Simulation summary

Compound	Space group	Theory	Remark	Energy of mixing from MgP2 and MgAs2 in the Pna21 structure [meV/atom]
Mg4As3P5	P1	vdW-DF-cx	doubtful: it includes the strain energy of another functional's geometry	22.75